Calculations on Ni on Al's site in Ga7AlAs8 (F-43m) (an ordered alloy) with HSE06 (remark: this method missed its lab check on levels) yield a no-phonon line energy for electron trapping by the defect in charge state 0 of 1.23 eV.